Simulation summary

We ran DFT (r2SCAN) on missing O atom with 2 H atoms added, near the boundary of amorphous HfO<sub>2</sub> on amorphous SiO<sub>2</sub> (a-HfO<sub>2</sub> side of interface 1, d = 2.7 Å) (remark: one site in one model; includes a wider rearrangement of the stack; a lower structure may be missing; not checked against measurements) and found that its binding energy relative to 2 separated H interstitials 3.8 Å deep in amorphous HfO<sub>2</sub> (positive for binding), with the Fermi level at the a-HfO<sub>2</sub> midgap is -0.74 eV.